DFT results

Within DFT (r2SCAN), Ba2Mg4ZnGa3 (space group P-4m2, no. 115) is found to have a reflection dip wavelength λ_dip of 510 nm and a reflectivity at the dip of 43 %.

Ca6ZnIn5 (space group Cmmm, no. 65) was studied in DFT (r2SCAN), where its average volume per atom equals 27.7 A^3/atom.

Within r2SCAN+rVV10 shifted to the HSE06 gap, C5H9N9 (space group P21/m, no. 11) is found to have a static index of refraction (electronic only) of 1.73, an electronic contribution to the dielectric constant of 3.00, a 589 nm refractive index of 1.76, a Δn (long-wavelength limit) of 0.324, a Δn at 589 nm of 0.355 and an Abbe number of 33.

V5Mn6Ge (space group Cmmm, no. 65) was studied in DFT (r2SCAN), where its magnetic moment at the Ge site equals -0.06 Bohr magnetons.

Within DFT (r2SCAN), ScNiZn (space group Cmcm, no. 63) is found to have a ρλ along the worst axis of 13.1 ×10⁻¹⁶ Ω m².

Fe3Ir5 (space group Cmmm, no. 65) was studied in DFT (r2SCAN), where its dNN(Fe–Ir) equals 2.58 angstrom and its shortest Ir–Ir distance equals 2.66 angstrom.

Within r2SCAN+rVV10, C20H24N2O14Rb2 (space group P-1) is found to have a number of electrons in occupied 4p states per Rb atom of 6.0, a Rb 4p-band center vs. VBM (occupied states) of -8.56 eV, a number of electrons in occupied 2p states per C atom of 2.5, a C 2p-band center vs. VBM (occupied states) of -5.02 eV, a number of electrons in occupied 2p states per O atom of 4.8 and an O 2p-band center vs. VBM (occupied states) of -3.01 eV.

UNi2Al3 (space group P6/mmm) was studied in DFT (r2SCAN), where its dNN(Ni–Al) equals 2.51 angstrom and its dNN(U–Ni) equals 3.00 angstrom.